With SCAN+rVV10, we obtain for the (110) surface of Ca2Bi3 [C2/m] (12.0 Å film) a work function of 4.0 eV.
Calculations on the AlB2-type MoB$_{2}$(11-20) surface (4.5 Å film) with LDA yield a work function of 5.7 eV.
Calculations on the Sc$_{2}$ZrNiAu$_{2}$Al$_{3}$(0 1 0) surface [Amm2] (12.5 Å film) with HSE06 yield a work function of 3.8 eV.
With HSE06, we obtain for the (100) surface of UIr2Ge2 [P4/nmm] (6.2 Å film) (remark: not the ground state) a work function of 4.2 eV.
Calculations on the (001) surface of ScNbGe [I4/mmm] (14.8 Å film) with r²SCAN yield a work function of 2.9 eV.
Calculations on the IrNi$_{3}$CuAl$_{5}$(1 1 0) surface [P4mm] (8.2 Å film) with HSE06 yield a work function of 4.9 eV.
With HSE12s, we obtain for the La$_{2}$Pd$_{6}$B(0001) surface [P-3m1] (5.3 Å film) (remark: doubtful) a work function of 3.4 eV.
With LDA, we obtain for the Au$_{3}$InAl(0 0 1) surface [P2$_{1}$/m] (16.1 Å film) a work function of 4.2 eV.
With vdW-DF, we obtain for the Ba$_{4}$Zn$_{2}$In(10-11) surface [R-3m] (9.8 Å film) a work function of 0.4 eV.
With PBEsol, we obtain for the (001) surface of V5Se2S2 [C2/m] (19.3 Å film) a work function of 3.7 eV.
With r²SCAN, we obtain for the B19 WIr(0 0 1) surface (14.4 Å film) a work function of 5.2 eV.
With BEEF-vdW, we obtain for the Ni$_{6}$SnTeSe(1 0 0) surface [I4mm] (7.4 Å film) a work function of 4.7 eV.